Formula; System; Method; Remark; Lowest-formation-energy charge state with the Fermi level at the valence band edge of amorphous ZrO2 [e]; Charge state of lowest formation energy at the conduction band minimum of amorphous ZrO2 [e]
O-vacancy defect near the interface of an amorphous ZrO2 film on amorphous Al2O3; depth in a-Al2O3 = 0.1 Å, relative to interface 1; HSE; "one site in one model; shallow levels aren't counted; the defect moves or rebonds away from this site; a lower structure may be missing"; 2; -1
defect complex of an oxygen vacancy and an added nitrogen atom near the a-ZrO2/a-SiO2 heterointerface; depth in a-ZrO2 = 1.2 Å, relative to interface 1; HISS; "one site in one model; shallow levels aren't counted; the defect moves or rebonds away from this site; includes a wider rearrangement of the stack; a more oxidized form may be more stable"; 5; -1